DFT results

- Eu1 O16 Pt2 S4 (space group C2/m): DFT (r2SCAN) ΔH<sub>f</sub> -1.4 eV atom⁻¹